Compound  Case  Functional  Remark  n-type Schottky barrier shift at the top interface with respect to the stoichiometric case [eV]
ferroelectric o-phase (Pca21) Hf0.5Zr0.5O2 (001) layer between two grounded W (110) contacts  8 cation planes thick, ordered alloy, bcc W strained to fit the film, abrupt single-domain model, polarization counted from cubic fluorite, with 1 O added for each outermost cation at its top interface, polarized toward the top interface  TASK on r2SCAN+rVV10 geometries  not checked against measurements  -0.52